First-principles data

| Formula | Space group | Method | Energy spacing of the two uppermost valence bands [eV] |
|---|---|---|---|
| C10H19NO6 | P1, No. 1 | r²SCAN+rVV10 | 0.13 |
| Pb4ZrTi3O12 | I4mm | r2SCAN | 0.00 |